Al2CeLaO6 (space group R32, rhombohedral), H interstitial defect (H_i) by r2SCAN+U (remark: may include the filling of a band) => binding energy of a single interstitial H atom -3.42 eV
Be2CoNi (space group Fm-3m, cubic), H interstitial defect (H_i) by DFT (r2SCAN) (remark: in a cell of 16 atoms) => binding energy of a single interstitial H atom -0.45 eV, V(host + one H atom) − V(host) 2.4 Å^3
Sc2PdSb2 (space group R3m), interstitial H by r2SCAN+rVV10 => binding energy of a single interstitial H atom -0.79 eV, V(host + one H atom) − V(host) 0.9 Å^3, change in total cell magnetisation on addition of one hydrogen atom 0.00 Bohr magnetons
LaCu13 (space group Fm-3c), interstitial H by DFT (r2SCAN) (remark: in a cell of 28 atoms) => binding energy of a single interstitial H atom -0.01 eV, V(host + one H atom) − V(host) 1.5 Å^3